PET-OMat-S (machine-learned potential) run on orthorhombic SrPd5Ge2 (Immm, orthorhombic) finished: ΔHf = -0.63 eV atom⁻¹